First-principles data

Q: What does r2SCAN on r2SCAN+rVV10 geometries give for a surface Al atom (bonded to H and 3 O; 0.6 Å above the adsorbate-free surface's top heavy atom) beside reacted AlHMe2 (split into CH3Al (on O), H (on Al) and CH3 (on Al)) on Al2O3(0001) (α phase, clean surface) (coverage 0.73 per nm²) (remark: other products may be lower)?
A: The Bader charge of Al (ground state) is 2.41 e and the Bader charge of Al (with the core hole, counting its charge) is 2.74 e.

Q: What does r2SCAN on r2SCAN+rVV10 geometries give for a surface Al atom (bonded to 3 N and F; 1.8 Å below the adsorbate-free surface's top heavy atom; Al-N 1.86 to 1.92 Å, Al-F 1.92 Å; one of 2 alike) beside reacted HCl (split into Cl (on Al) and H (on F)) on (0001)-oriented AlN with three-quarters of a monolayer of fluorine atoms, referenced to the topmost aluminum layer (coverage 1.00 per nm²) (remark: the slab has an unscreened polarization field; other products may be lower)?
A: The Bader charge of Al (ground state) is 2.42 e, the Bader charge of Al (with the core hole, counting its charge) is 2.68 e and the range of the initial-state Al 2p3/2 shifts over the like atoms (highest less lowest) is 0.14 eV.